DFT results

HfZrAg8 (space group C2/m) by r²SCAN => ΔHf 0.01 eV atom⁻¹